Formula, Symmetry, Theory, Result
MnZn₆, Fm3̄m, r2SCAN, Im ε_inter at ħω = 0.5 eV 46; Im ε_inter at ħω = 0.75 eV 42; Im ε_inter at ħω = 1 eV 47; Im ε_inter at ħω = 1.25 eV 64; Im ε_inter at ħω = 1.5 eV 45; Im ε_inter at ħω = 2 eV 29
KGaGeTe₃, Cmcm, r2SCAN+rVV10, Im ε_inter at ħω = 0.5 eV 0.15; Im ε_inter at ħω = 0.75 eV 7.1; Im ε_inter at ħω = 1 eV 4.0; Im ε_inter at ħω = 1.25 eV 3.1; Im ε_inter at ħω = 1.5 eV 4.3; Im ε_inter at ħω = 2 eV 6.0
EuCo2Ga3, Cmcm, r2SCAN, Im ε_inter at ħω = 0.5 eV 45; Im ε_inter at ħω = 0.75 eV 37; Im ε_inter at ħω = 1 eV 32; Im ε_inter at ħω = 1.25 eV 24; Im ε_inter at ħω = 1.5 eV 24; Im ε_inter at ħω = 2 eV 20
CaAgSi, Imm2, r2SCAN, Im ε_inter at ħω = 3 eV 19; Im ε_inter at ħω = 5 eV 6.2
Ti₄PdC₂, Cmcm, r2SCAN, Im ε_inter at ħω = 0.5 eV 65; Im ε_inter at ħω = 0.75 eV 50; Im ε_inter at ħω = 1 eV 41; Im ε_inter at ħω = 1.25 eV 27; Im ε_inter at ħω = 1.5 eV 18; Im ε_inter at ħω = 2 eV 14
Y₂Au₄Zn₃In, P4̄m2, r2SCAN, Im ε_inter at ħω = 0.5 eV 106; Im ε_inter at ħω = 0.75 eV 54; Im ε_inter at ħω = 1 eV 26; Im ε_inter at ħω = 1.25 eV 22; Im ε_inter at ħω = 1.5 eV 17; Im ε_inter at ħω = 2 eV 6.9
YSc4S4, C2/m, r2SCAN, Im ε_inter at ħω = 0.5 eV 53; Im ε_inter at ħω = 0.75 eV 37; Im ε_inter at ħω = 1 eV 35; Im ε_inter at ħω = 1.25 eV 34; Im ε_inter at ħω = 1.5 eV 22; Im ε_inter at ħω = 2 eV 9.5
CaLaAu₂, P2₁/m, r2SCAN, Im ε_inter at ħω = 0.5 eV 73; Im ε_inter at ħω = 0.75 eV 48; Im ε_inter at ħω = 1 eV 28; Im ε_inter at ħω = 1.25 eV 22; Im ε_inter at ħω = 1.5 eV 18; Im ε_inter at ħω = 2 eV 10
MgAg₂Au₂Ga, Pmc2₁, r2SCAN, Im ε_inter at ħω = 0.5 eV 116; Im ε_inter at ħω = 0.75 eV 78; Im ε_inter at ħω = 1 eV 48; Im ε_inter at ħω = 1.25 eV 27; Im ε_inter at ħω = 1.5 eV 20; Im ε_inter at ħω = 2 eV 12
CaPd2B, P6222, r2SCAN, Im ε_inter at ħω = 3 eV 8.8; Im ε_inter at ħω = 5 eV 5.9
Mg₃Al₂, P4₁32, r2SCAN, Im ε_inter at ħω = 0.5 eV 219; Im ε_inter at ħω = 0.75 eV 117; Im ε_inter at ħω = 1 eV 85; Im ε_inter at ħω = 1.25 eV 57; Im ε_inter at ħω = 1.5 eV 42; Im ε_inter at ħω = 2 eV 23
Ag₄Zn₈Ge, Pmm2, r2SCAN, Im ε_inter at ħω = 0.5 eV 118; Im ε_inter at ħω = 0.75 eV 53; Im ε_inter at ħω = 1 eV 46; Im ε_inter at ħω = 1.25 eV 35; Im ε_inter at ħω = 1.5 eV 26; Im ε_inter at ħω = 2 eV 19
La2TiPt4Si3, P-4m2, r2SCAN, Im ε_inter at ħω = 0.5 eV 60; Im ε_inter at ħω = 0.75 eV 42; Im ε_inter at ħω = 1 eV 26; Im ε_inter at ħω = 1.25 eV 16; Im ε_inter at ħω = 1.5 eV 17; Im ε_inter at ħω = 2 eV 15
Au₂Ge₃, P6₃/mmc, r2SCAN, Im ε_inter at ħω = 0.5 eV 137; Im ε_inter at ħω = 0.75 eV 81; Im ε_inter at ħω = 1 eV 53; Im ε_inter at ħω = 1.25 eV 41; Im ε_inter at ħω = 1.5 eV 36; Im ε_inter at ħω = 2 eV 23
Mg₅CuGa₄, P4/mmm, r2SCAN, Im ε_inter at ħω = 3 eV 9.4; Im ε_inter at ħω = 5 eV 3.0
Rh₄PdPt₄, I4/mmm, r2SCAN, Im ε_inter at ħω = 0.5 eV 172; Im ε_inter at ħω = 0.75 eV 112; Im ε_inter at ħω = 1 eV 69; Im ε_inter at ħω = 1.25 eV 53; Im ε_inter at ħω = 1.5 eV 42; Im ε_inter at ħω = 2 eV 27